Ba₂BiTaO₆ (Pmm2), ε_[010] = -3%, uniaxial
functional: rSCAN
remark: doubtful
reciprocal of the direction-averaged inverse hole effective mass: 1.078 m_0

GeHBr₃ (P6₃)
functional: rVV10
reciprocal of the direction-averaged inverse hole effective mass: 1.949 m_0

As4SeO7 (P-1)
functional: r²SCAN+D3(BJ)
reciprocal of the direction-averaged inverse hole effective mass: 1.694 m_0

ordered ZnSe₀.₂Te₀.₈ (I4̄m2)
functional: PBEsol
reciprocal of the direction-averaged inverse hole effective mass: 0.192 m_0

C₁₈H₁₀F₂N₂ (P2₁/c)
functional: HSE06+D3
remark: doubtful
reciprocal of the direction-averaged inverse hole effective mass: 6.225 m_0

C₂HgN₂Se₂ (C2/m), pressurized to 0.5 GPa
functional: r²SCAN+D3(BJ)
reciprocal of the direction-averaged inverse hole effective mass: 0.927 m_0

Bi₂GeO₅ (Cmc2₁), +2% isotropic strain within the (100) plane
functional: PBEsol
reciprocal of the direction-averaged inverse hole effective mass: 1.476 m_0
total energy per atom referenced to zero strain: 3.334 meV/atom
direction-averaged in-plane stress σ_ip (positive for tension): 2.029 GPa

Zn₂GeSiN₄ (I4̄)
functional: r2SCAN
remark: doubtful
reciprocal of the direction-averaged inverse hole effective mass: 1.289 m_0

NaAs₃O₄I₂ (Amm2)
functional: PBEsol
reciprocal of the direction-averaged inverse hole effective mass: 0.544 m_0

NaClF (I4/mmm)
functional: WC
reciprocal of the direction-averaged inverse hole effective mass: 1.773 m_0

Sr₄P₂ClI (R3̄m)
functional: LDA (VWN)
reciprocal of the direction-averaged inverse hole effective mass: 0.672 m_0

InCuS₂ (R3̄m)
functional: PBEsol
remark: doubtful
reciprocal of the direction-averaged inverse hole effective mass: 0.707 m_0
expt.: InCuS2 (roquesite, I-42d): hole mass = 1.3 m_e (Hall effect)